First-principles data

compound  space group  functional  density of states within about 0.2 eV of the Fermi energy [states/eV per atom]
Ti6PdIn  Pm-3  HISS  0.520